Computed values

Ga4SnO7 in Pmn2_1, no. 31, conduction-band electrons by HSE06 + SOC → (S²σ/τ)_max at T = 300 K 3.7 ×10¹⁰ W/(m K² s), (S²σ/τ)_max at T = 600 K 9.4 ×10¹⁰ W/(m K² s), (S²σ/τ)_max at T = 900 K 16 ×10¹⁰ W/(m K² s)
NaCl-type CsI, conduction-band electrons by HSE06 + SOC → peak relaxation-time-normalized power factor at 300 K with S at least 100 μV K⁻¹ in absolute value 2.4 ×10¹⁰ W/(m K² s), peak relaxation-time-normalized power factor at 600 K with S at least 100 μV K⁻¹ in absolute value 7.8 ×10¹⁰ W/(m K² s)